Q: What does rev-vdW-DF2 give for the H-transfer step from adsorbed Mo(CH2CHCHCH2) to the Mo(110) surface, Mo(CH2CHCHCH2)* → Mo(CH2CHCCH2)* + H*?
A: The dTS(C-H), breaking bond is 1.66 Å, the imaginary frequency of the transition state (magnitude, rigid slab) is 969 cm⁻¹, the net Bader charge of the adsorbate at the transition state is -1.30 e and the E_ZPE(TS) − E_ZPE(IS) is -0.15 eV.

Q: What does rev-vdW-DF2 give for the reaction Ru(acac)3* + O* → Ru(CH3C(O)CHC(CH2)O)(acac)2* + OH* on Ru(10-15) (acac: acetylacetonate)?
A: The dTS(C-H), breaking bond is 1.44 Å, the H–O distance in the transition state, forming bond is 1.34 Å, the imaginary frequency of the transition state (magnitude, rigid slab) is 1609 cm⁻¹, the net Bader charge of the adsorbate at the transition state is -2.22 e and the E_ZPE(TS) − E_ZPE(IS) is -0.26 eV.

Q: What does rev-vdW-DF2 give for the reaction CH3CHOH* → CH2CHOH* + H* on Ir(111)?
A: The dTS(C-H), breaking bond is 1.48 Å, the imaginary frequency of the transition state (magnitude, rigid slab) is 744 cm⁻¹, the net Bader charge of the adsorbate at the transition state is 0.00 e and the E_ZPE(TS) − E_ZPE(IS) is -0.14 eV.

Task: estimate the rev-vdW-DF2 result for the surface reaction C2H2* → CHC* + H* on the Si-terminated MnP-type RhSi(011) surface (axes b < a < c).
Answer: dTS(C-H), breaking bond 1.60 Å, imaginary frequency of the transition state (magnitude, rigid slab) 778 cm⁻¹, net Bader charge of the adsorbate at the transition state -1.60 e and E_ZPE(TS) − E_ZPE(IS) -0.15 eV

Q: What does rev-vdW-DF2 give for the elementary step cyclo[CH2CH2CH2CH2CH2CH2]* → cyclo[CH2CH2CH2CH2CH2CH]* + H* on the Rh(211) surface?
A: The dTS(C-H), breaking bond is 1.60 Å, the imaginary frequency of the transition state (magnitude, rigid slab) is 542 cm⁻¹, the net Bader charge of the adsorbate at the transition state is 0.00 e and the E_ZPE(TS) − E_ZPE(IS) is -0.12 eV.

Task: estimate the rev-vdW-DF2 result for the reaction Co(iPr-amd)* → Co(CH3CH(CH3)NC(CH3)NC(CH3)CH3)* + H* on Co/Si-terminated CoSi(100) (iPr-amd: N,N'-diisopropylacetamidinate) (remark: the barrier may be too low, as DFT didn't follow the whole path).
Answer: dTS(C-H), breaking bond 1.82 Å, imaginary frequency of the transition state (magnitude, rigid slab) 224 cm⁻¹, net Bader charge of the adsorbate at the transition state -0.33 e and E_ZPE(TS) − E_ZPE(IS) -0.20 eV